{"compound": "amorphous In-Ga-Zn oxide (In:Ga:Zn = 1:3:2)", "system": "Ga atom (with a share of the trapped electrons; neighbours O at 1.85, 1.89 and 1.99 Å; nearest metal Ga at 2.53 Å; 1.61 Å from the defect) at an O vacancy (charge 0; the missing O was bonded to 3 Ga; nearest metals Ga at 1.4 Å, Ga at 1.6 Å, Ga at 3.3 Å, Zn at 3.3 Å and Zn at 3.3 Å)", "method": "HSE06 on r2SCAN geometries", "remark": "such values missed their lab check; a learned potential made the glass", "⁷¹Ga quadrupole coupling constant (C_Q) [MHz]": 29.9, "EFG asymmetry parameter η": 0.12}
{"compound": "2H-MoS2 (P63/mmc) with V on 12.5% of the Mo sites (2.3×10²¹ cm⁻³)", "system": "bulk layered crystal, periodic array of neutral dopants, at the undoped r2SCAN+rVV10 lattice, no spin-orbit coupling", "method": "LAK on r2SCAN+rVV10 geometries", "remark": "the same calculation in HSE06 missed its lab check; the band is ill-defined at some k-points", "m*h,opt [m_e]": 0.969, "unscreened plasma frequency [eV]": 1.81}
{"compound": "single Co adatom on bare α-quartz SiO2(0001), closed by siloxane bridges", "method": "transition-state theory on rev-vdW-DF2 with r2SCAN+rVV10's prefactor", "remark": "the same calculation in r2SCAN+rVV10 missed its lab check on barriers; the search for paths was incomplete; a saddle lies slightly off the traced path; the saddle is unconfirmed; only a scale, as the barrier is under 3 kT", "surface-diffusion hop rate per path, lowest-barrier direction, 25 °C [s⁻¹]": 1.9e+11, "surface-diffusion hop rate per path, lowest-barrier direction, 100 °C [s⁻¹]": 3.3e+11, "surface-diffusion hop rate per path, lowest-barrier direction, 250 °C [s⁻¹]": 6.3e+11, "surface-diffusion hop rate per path, lowest-barrier direction, 400 °C [s⁻¹]": 9e+11}
{"compound": "model Ru native oxide: disordered RuO2 overlayer on Ru(0001), 3.8 OH per nm²", "system": "reaction pyridine → C5H5N* (in which its C bonds to the surface's O), in-plane cell area 1.57 nm²", "method": "optB88-vdW//r2SCAN+rVV10", "remark": "not checked against measurements; its electronic state is in doubt; one patch of a glass that a learned potential made", "reaction energy to the adsorbed products, relative to the separated reactants [eV]": -0.22}
{"compound": "W at the fcc Rh Σ9 (221)[1-10] symmetric tilt GB", "system": "solute concentration at the boundary of 1 atom/0.87 nm²", "method": "RPBE", "remark": "only its sign in r2SCAN was checked against measurements", "Rice-Wang strengthening energy per solute atom (positive = strengthening, negative = embrittling), solute in its most stable site on either fracture surface [eV]": -0.21}
{"compound": "Ni2Si", "space_group": "Pnma", "system": "point defect Si(Ni), Ni site, Wyckoff 4c, nearest neighbor Si, dNN = 2.29 Å", "method": "RPBE + dilute-defect thermodynamics", "remark": "not checked against measurements", "low-temperature effective formation energy at exact stoichiometry [eV]": 2.41}
{"compound": "gaseous SiMe2(OtBu)", "system": "name: (tert-butoxo)dimethylsilicon", "method": "ωB97X-D3(BJ)", "zero point energy (ZPE) [eV]": 5.470}
{"compound": "neutral Tc atom interacting with a neutral Ta atom in vacuum", "system": "pair energy minus the sum of the isolated-atom energies, lowest state found", "method": "scalar-relativistic LDA", "remark": "not checked against measurements; lacks spin-orbit coupling, which matters here", "pair interaction energy at an interatomic distance of 1.1 Å [eV]": 119.5, "pair interaction energy at an interatomic distance of 1.2 Å [eV]": 67.85, "pair interaction energy at an interatomic distance of 1.3 Å [eV]": 36.29, "pair interaction energy at an interatomic distance of 1.4 Å [eV]": 16.94, "pair interaction energy at an interatomic distance of 1.5 Å [eV]": 5.232, "pair interaction energy at an interatomic distance of 1.6 Å [eV]": -1.636}
{"compound": "wurtzite AlN", "space_group": "P63mc", "system": "Mg on Al's site next to Si on Al's site, in its lowest form at each charge", "method": "DD-r2SCAN", "remark": "not checked against measurements", "algebraically smallest eigenvalue of Pij, the elastic dipole tensor, in the +1 charge state with EF at the valence-band edge (positive if the crystal expands) [eV]": 0.6, "intermediate principal value of the force dipole tensor (elastic dipole, positive for dilation of the crystal) in the +1 charge state, EF at the valence band top [eV]": 2.1, "largest elastic dipole eigenvalue at charge +1, Fermi energy at the valence-band maximum (positive if the lattice expands) [eV]": 4.5}
{"compound": "adlayer of TiCp on N/Ti-terminated TiN(100)", "system": "slab cell with a surface area of 1.34 nm²", "method": "rev-vdW-DF2", "work function at an adsorbate density of 0.7 nm⁻² [eV]": 3.48, "mean net charge per adsorbate from Bader analysis, coverage 0.7 per nm² [e]": 0.44, "work function at an adsorbate density of 2.2 nm⁻² [eV]": 3.51, "work function at an adsorbate density of 3.7 nm⁻² [eV]": 3.44, "mean net charge per adsorbate from Bader analysis, coverage 3.7 per nm² [e]": 0.29, "work function at an adsorbate density of 5.2 nm⁻² [eV]": 3.06}
{"compound": "gas-phase formation of SnHCl and AlH2Cl from SnCl2 and AlH3 via ligand exchange", "method": "CCSD(T)//ωB97X-D3(BJ)", "remark": "not checked against measurements", "enthalpy of reaction at 298 K [kJ/mol]": -15.6}
{"compound": "lithium interstitial in amorphous Al3O3N", "system": "charge state q = +1, arithmetic mean over cells", "method": "RPA on r2SCAN's orbitals", "remark": "not checked against measurements; a learned potential made the glass; from 1 of 2 cells", "Δ(migration barrier) vs r2SCAN, 10 Å from the lowest-energy site [eV]": -0.01}
{"compound": "amorphous InGaZnO4", "system": "O atom (bonded to 2 In, 1 Ga and 1 Zn; 3.80 Å from the defect) at interstitial H (charge -1; as H on metal; nearest metals Zn at 1.7 Å, Zn at 1.8 Å, In at 2.2 Å, Zn at 2.5 Å and In at 3.2 Å)", "method": "LAK on r2SCAN geometries", "remark": "such values missed their lab check; a learned potential made the glass; usually not the lowest form at this charge", "¹⁷O QCC (C_Q) [MHz]": -1.44}
{"compound": "wurtzite-type GaN with calcium substituted on 8.33% and zirconium on 8.33% of the cation sites", "system": "zero stress, single Ga40Ca4Zr4N48 SQS, homogeneous polarization switching via the nonpolar h-BN-like phase", "method": "HSE06 on r2SCAN+rVV10 geometries", "remark": "not checked against measurements", "polarization reversal barrier [meV per formula unit]": 345.5}
{"compound": "an O vacancy near the interface of amorphous HfO2 on amorphous SiO2", "system": "2.0 Å into the amorphous HfO2 from interface 1, total charge 0, reaction: among the atoms of the O vacancy + H2, a step that breaks Hf-H, Hf-O, Hf-H, Hf-O, Hf-O and Hf-H and forms Hf-O, Hf-H, Hf-O, Hf-O, Hf-O, Hf-O, Hf-H, Hf-H and O-Si", "method": "r2SCAN", "remark": "one path at one site in one model; may include a change elsewhere in the stack; the start was held apart, and is no minimum; the start differs between HSE06 and r2SCAN; not checked against measurements", "initial-state energy relative to the isolated neutral site and gas-phase H2 [eV]": 0.17}
{"compound": "an O vacancy near the interface of amorphous Al2O3 on amorphous SiO2", "system": "5.9 Å into the amorphous SiO2 from interface 1, at a site bonded to 2 Si, Fermi level at the VBM of amorphous Al2O3, against O2 molecules", "method": "HISS", "remark": "one site in one model; not checked against measurements", "E^f (q = 0) [eV]": 6.82}
{"compound": "amorphous In-Ga-Zn oxide (In:Ga:Zn = 3:2:1)", "system": "Ga atom (bonded to 5 O; 2.35 Å from the defect) at interstitial H (charge -1; as a hydroxyl; nearest metals Ga at 2.3 Å, Zn at 2.5 Å, Ga at 2.6 Å, In at 2.8 Å and In at 2.8 Å)", "method": "HSE06 on r2SCAN geometries", "remark": "such values missed their lab check; a learned potential made the glass; metals trap two of the electrons, and in HSE06 such forms are almost never as stable as charge +1; includes a lasting rearrangement of the glass", "⁷¹Ga quadrupole coupling constant (C_Q) [MHz]": -4.7}
{"compound": "gas-phase reaction Si(CH3)3(OCH3) + Si(NH2)(OSiH3)3 → Si(CH3)3(NH2) + Si(OCH3)(OSiH3)3", "system": "second reactant: a molecular model of an amino group on oxide; surface modeled: silicon oxynitride", "method": "transition-state theory with Eckart tunneling on PW6B95-D3(BJ)//ωB97X-D3(BJ)", "remark": "not checked against measurements", "common logarithm of the high-pressure limiting rate coefficient in cm³ molecule⁻¹ s⁻¹ at 100 °C": -29.8, "common logarithm of the high-pressure limiting rate coefficient in cm³ molecule⁻¹ s⁻¹ at 200 °C": -27.5, "common logarithm of the high-pressure limiting rate coefficient in cm³ molecule⁻¹ s⁻¹ at 300 °C": -25.9, "common logarithm of the high-pressure limiting rate coefficient in cm³ molecule⁻¹ s⁻¹ at 400 °C": -24.8}
{"compound": "formation of SiHI2* and an adsorbed iodine atom from SiHI3* on silicon-terminated C49-type TiSi2(021) (Miller indices for a < c < b)", "method": "RPBE//rev-vdW-DF2", "remark": "not checked against measurements; the surface itself rearranges", "reaction energy at infinite separation of the adsorbed species [eV]": -0.94}
{"compound": "SiCl3* on Si-terminated tetragonal MoSi2(112) with F* preadsorbed at 16.9 nm⁻²", "system": "slab cell with a surface area of 1.24 nm²", "method": "rev-vdW-DF2", "remark": "the surface itself rearranges; the layer rearranges into a higher form than its reference, and a lower one may exist; may include a further rebuilding of the surface", "d_min(Si_ads-Si_surf) [angstrom]": 2.41, "length of the longest Cl-Si bond within the adsorbed species [angstrom]": 2.04}
{"compound": "silicon dangling bond with back bonds to two oxygen atoms and one silicon atom near the interface of SiO2 with Si0.75Ge0.25(110) strained to match the silicon lattice", "system": "distance from interface 1 into the amorphous SiO2: 1.4 Å", "method": "HSE06", "remark": "one site in one model; one charge is only metastable; this method missed its lab check", "0/-1 trap level above the Si0.75Ge0.25 valence band edge [eV]": 1.23, "depth of the (0/-1) level below the Si0.75Ge0.25 conduction band minimum [eV]": -0.34, "thermodynamic charge-state transition energy (0/-1) measured from the valence band top of amorphous SiO2 [eV]": 5.04, "(0/-1) charge transition level below the CBM of amorphous SiO2 [eV]": 2.43}
{"compound": "short-circuited TiN(111)/wz-Al0.67Sc0.33N(0001)/TiN(111) heterostructure with each electrode terminated by its Ti plane", "system": "8 cation planes thick, ordered alloy with zigzag chains of the rarer cation, at -2% biaxial strain, rock-salt TiN strained to fit the film, abrupt single-domain model", "method": "PBEsol with a finer k-mesh on r2SCAN+rVV10 geometries", "remark": "the same calculation in HSE06 missed its lab check; the electrode is strained by up to 7.5%", "n-type Schottky barrier with polarisation pointing away from the interface [eV]": 0.72, "n-type SBH (polarization into the interface) [eV]": 1.81, "EF − EV at the interface that the polarisation points away from [eV]": 2.43, "p-type SBH (polarization into the interface) [eV]": 1.34}
{"compound": "[AuI2]⁻(aq)", "system": "linearly coordinated, singlet spin state", "method": "ωB97M-V/SMD//B3LYP-D4 with 12 explicit outer waters", "total IAO charge of the explicit outer hydration shell [e]": -0.19}
{"compound": "Sb-doped Si3Ge (P-4m2, 6.25% of Ge sites substituted, 7.5×10²⁰ cm⁻³)", "system": "periodically doped ordered alloy, neutral impurities, r2SCAN cell parameters from before doping, excluding SOC", "method": "HSE06 on r2SCAN geometries", "remark": "not checked against measurements", "rigid-band EF − E_CBM of the pure host at equal electron concentration [eV]": 0.404, "density of states at EF with the host bands unperturbed and EF shifted to give the same electron concentration [per eV per cm³]": 4.1e+21}
{"compound": "clean Si(100)-p(2×2) with buckled dimers", "system": "N atom (bonded to H and 2 C, and to Si of the surface) of intact adsorbed HNEt2, surface coverage 0.85 nm⁻²", "method": "r2SCAN ΔSCF on r2SCAN+rVV10 geometries", "remark": "not checked against measurements", "core-level N 1s binding-energy shift (relative to N bonded to H and 2 C in gaseous HNEt2) [eV]": 1.61, "initial-state part of the N 1s shift (relative to N bonded to H and 2 C in gaseous HNEt2) [eV]": 3.99, "final-state (screening) part of the N 1s shift (relative to N bonded to H and 2 C in gaseous HNEt2) [eV]": -2.38}
{"compound": "Cl_i in amorphous Ga2O3", "system": "mean over sites, EF = Ec, versus ½Cl2", "method": "DD-PBE0", "remark": "a learned potential made the glass; not checked against measurements", "defect formation energy E^f[X^q] for q = -1 [eV]": -1.78}
{"compound": "monoclinic HfO2", "space_group": "P21/c", "system": "nearest-neighbor N(O)–Li(i) pair, lowest-energy structure taken separately for each charge", "method": "HSE06", "remark": "the pair may not be bound; the supercell may bias an open shell's anisotropy; not checked against measurements", "change in defect formation energy at -1.5% volumetric strain under hydrostatic deformation, charge state +3, Fermi level at the VBM [meV]": 87, "change in defect formation energy at +1.5% volumetric strain under hydrostatic deformation, charge state +3, Fermi level at the VBM [meV]": -150, "strain-induced shift in formation energy under -2% in-plane biaxial strain on (001), q = +3, EF = E_VBM [meV]": 0, "change in defect formation energy at -1% strain under uniaxial stress along [100], charge state +3, Fermi level at the VBM [meV]": -31, "change in defect formation energy at +1% strain under uniaxial stress along [100], charge state +3, Fermi level at the VBM [meV]": 7}
{"compound": "interstitial H in amorphous In-Ga-Zn oxide (In:Ga:Zn = 4:1:1)", "method": "DD-PBE0", "remark": "a learned potential made the glass; not checked against measurements; some of its traps are shallow in r2SCAN, and may ionise in a larger cell", "inter-sample standard deviation of the +1/-1 thermodynamic charge transition level, between the lowest-energy sites of each charge state [eV]": 0.11}
{"compound": "hydroxylated rutile SnO2(110), with 4.7 terminal OH and 4.7 bridging OH per nm²", "system": "Cl atom (in Cl3Hf; bonded to Hf; accepting an H bond from O; one of 3 alike) of the adsorbed product of the step O-H* + HfCl4 → O-HfCl3* + HCl, surface coverage 0.78 nm⁻²", "method": "PBEsol ΔSCF on r2SCAN+rVV10 geometries", "remark": "its lab check passed, but had no case like this; the product may have lower forms", "Cl 2p3/2 core-level binding energy (CLBE, from the surface's pre-adsorption vacuum level, aligned to one measured peak) [eV]": 203.76}
{"compound": "clean Mo(110) surface", "system": "Cl atom (in BCl2; bonded to B, and to Mo of the surface) of the adsorbed product of the step BCl3 → BCl2* + Cl*, surface coverage 0.89 nm⁻²", "method": "RPBE ΔSCF on r2SCAN+rVV10 geometries", "remark": "not checked against measurements; the product may have lower forms", "BE(Cl 2p3/2) + Φ(adsorbate-free surface) − BE(Cl 2p3/2, Cl bonded to B in BCl3 gas) [eV]": -3.06}
{"compound": "Ru(0001) + 15.9 F/nm² (adsorbed on the bare surface)", "system": "removal of one surface atom as RuF5(g), 0.76 nm² slab cell", "method": "r2SCAN+rVV10", "remark": "not checked against measurements; an upper bound", "E_rem, lowest value among the sites found, any ligands sourced from the surface [eV]": 4.14}
{"compound": "splitting of chemisorbed Ir(CH2CHCCH2) into a iridium adatom and adsorbed CH2CHCCH2 on Ir(111)", "method": "rev-vdW-DF2", "remark": "this method missed its lab check", "transition-state energy relative to the adsorbed reactant [eV]": 0.49}